Formula, Symmetry, Functional, Energy of formation [eV/atom]
orthorhombic BaSb2Te4, No. 62, HSEsol, -0.6
Ni3Mn9O16, P1, r2SCAN+U, -1.9